Calculated properties

Formula & Space group & System & Functional & Remark & Result \\
\hline
Mg1 Sr2 Zn1 & P4mm & - & rVV10 & doubtful: it relaxed to a cell whose proportions differ from the given one's by over 8% & density of states within about 0.2 eV of the Fermi level 0.772 states/eV per atom; mean Fermi velocity 4.071 10⁵ m/s \\
Ga4 N2 P1 Sb1 & P$\bar{4}$m2 & - & LDA & - & density of states within about 0.2 eV of the Fermi level 0.248 states/eV per atom \\
Al3 Ir1 & P2/c & - & r²SCAN & - & density of states within about 0.2 eV of the Fermi level 0.270 states/eV per atom \\
PtPdGe4 & P4/mmm & on the lattice of PtPdSn4 & HSE06 & - & density of states within about 0.2 eV of the Fermi level 0.436 states/eV per atom \\
TaSi3CGe3 & Pmm2 & - & PBEsol & - & density of states within about 0.2 eV of the Fermi level 0.425 states/eV per atom \\
Co5 Mg1 & P$\bar{6}$2m & with the lattice vectors of MgRh$_5$ & LDA & - & density of states within about 0.2 eV of the Fermi level 1.580 states/eV per atom; spin polarisation near the Fermi level -77.34 % \\
S2 Se1 Sn2 Te1 & P3m1 & -0.5% [1$\bar{1}$00] uniaxial strain & LDA (VWN) & - & density of states within about 0.2 eV of the Fermi level 0.234 states/eV per atom \\
O2 P2 Te1 & I4/mmm & - & LDA & - & density of states within about 0.2 eV of the Fermi level 0.234 states/eV per atom \\